| Compound | Symmetry | experiment | Theory | E_f [eV atom⁻¹] |
|---|---|---|---|---|
| Lu2Zn2O5 | I-42d | - | DFT-r2SCAN | -2.73 |
| Tb2Cu3Cr3Te6 | P-3m1 | - | DFT-r2SCAN | -0.34 |
| BiSi2O4 | P-1 | - | r2SCAN+rVV10 | -2.57 |
| BaV6O16 | P-1 | - | r2SCAN+U | -2.44 |
| Ni3As2 | Cmcm | - | r2SCAN+rVV10 | -0.29 |
| ScTaO3S | P21/c | - | r2SCAN+rVV10 | -3.01 |
| FrFe2Cl7 | P-1 | - | r2SCAN+U | -1.31 |
| MnBr2 | R-3 | MnBr2 (trigonal, P-3m1): formation enthalpy -379 kJ/mol (298 K) | r2SCAN+U+rVV10 | -1.22 |
| Mg2SnMoSe6 | R-3m | - | r2SCAN+rVV10 | -0.64 |
| NbV2Si | P42/mmc | - | DFT-r2SCAN | -0.40 |
| Ti15FeC15N | R-3m | - | DFT-r2SCAN | -0.93 |
| CoIr2S5 | P21/m | - | r2SCAN+rVV10 | -0.51 |
| Cu2HfO3 | P21/c | - | DFT-r2SCAN | -2.08 |
| VWNi2 | P21/m | - | DFT-r2SCAN | -0.12 |
| ScPtGe2As5 | P-1 | - | r2SCAN+rVV10 | -0.53 |
| MgMnScO4 | R-3m | - | r2SCAN+U | -2.97 |
| Cs12TiPb5Sn3S4 | P1 | - | r2SCAN+rVV10 | -0.80 |
| GaRuNbO6 | P-1 | - | DFT-r2SCAN | -2.10 |
| Sr6CoRuSi | P21/m | - | DFT-r2SCAN | -0.15 |
| LaAl2 | Imma | LaAl2 (Fd-3m): formation enthalpy -150.7 kJ/mol | DFT-r2SCAN | -0.51 |
| MnGeO3 | P63/mmc | - | DFT-r2SCAN | -1.73 |
| Ag3GaSiO5 | P-1 | - | DFT-r2SCAN | -1.43 |
| TaRh3Si | Cmmm | - | DFT-r2SCAN | -0.60 |
| Mg2CoSe3 | Pmm2 | - | r2SCAN+rVV10 | -1.05 |